Calculated properties

W3Mo [P2/m, #10]; r2SCAN meta-GGA; heat of formation 0.0 eV per atom
MnFeCo [I4mm, #107]; DFT-LDA (remark: doubtful: it includes the strain energy of another functional's geometry); heat of formation 0.1 eV per atom
CoNiCu [P3m1, #156]; PET-OMat-S (machine-learned potential); heat of formation 0.1 eV per atom
SnPbSTe [Pm, #6], 3:3 superlattice; MACE-MPA-0 (machine-learned potential); heat of formation -0.4 eV per atom
TaWCN [Pmm2, #25]; DFT (PBEsol); heat of formation -0.8 eV per atom
HfSTe [P3m1]; PBE+D3(BJ); heat of formation -1.2 eV per atom
NaLaTiSnO6 [P4mm, #99], 1:1 superlattice; DFT (PBEsol); heat of formation -2.7 eV per atom
tungsten aluminum boride (WAlB) [Cmcm, #63]; DFT (PBE); heat of formation -0.3 eV per atom
AlCdC2Ni6 [P4/mmm], 1 + 1 superlattice; DFT (PBEsol); heat of formation -0.2 eV per atom
LaYGe4 [P6/mmm, #191], 2:2 superlattice; PET-OMat-S (machine-learned potential); heat of formation -0.6 eV per atom
Cs2MgCdBr6 [P-3m1, #164], 1:1 superlattice; PBE+D3(BJ) (remark: doubtful: it includes the strain energy of another functional's geometry); heat of formation -1.7 eV per atom
FeRuCo2Ni2 [Pm, #6], 1:1 superlattice; DFT (PBE); heat of formation 0.1 eV per atom
ZrSnS2Se2 [P3m1, #156]; PBE+D3(BJ); heat of formation -1.0 eV per atom
MgCdSi2As4 [I-4]; WC (remark: doubtful: it includes the strain energy of another functional's geometry); heat of formation -0.2 eV per atom
TiNbTa2Si8 [C222, #21], 2:2 superlattice; DFT (PBE); heat of formation -0.5 eV per atom
CrFeCN [P3m1, #156], 4:4 superlattice; DFT (PBE); heat of formation 0.1 eV per atom
NaAgO [P4/mmm, #123], 2:2 superlattice; DFT (PBEsol); heat of formation -0.5 eV per atom
Fe2PdPtNi4 [Pmm2, #25], 1:1 superlattice; DFT (PBEsol); heat of formation -0.1 eV per atom
gallium telluride (GaTe), sheet; PET-OMat-S+D3(BJ) (machine-learned potential); heat of formation -0.2 eV per atom
PdPtAu2 [P-6m2, #187], 3:3 superlattice; AM05 (remark: doubtful: it includes the strain energy of another functional's geometry); heat of formation 0.0 eV per atom
Y2TlInO2Se2 [Pmm2], 2 + 2 superlattice; DFT (PBE); heat of formation -1.6 eV per atom
RbLaHf2O6 [Amm2]; SevenNet-0 (machine-learned potential); heat of formation -3.3 eV per atom
Y2Ir2MgAl [Pmma], 1 + 1 superlattice; rev-vdW-DF2 (remark: doubtful: it includes the strain energy of another functional's geometry); heat of formation -0.7 eV per atom
MgZnO2 [Pmc2_1, #26]; DFT (PBE) (remark: doubtful: it includes the strain energy of another functional's geometry); heat of formation -1.9 eV per atom